DFT results

## Ta<sub>2</sub>NbRu<sub>3</sub> (space group P4/mmm, #123)
r2SCAN results
ε<sub>2</sub>^inter(3 eV): 28
ε<sub>2</sub>^inter(5 eV): 16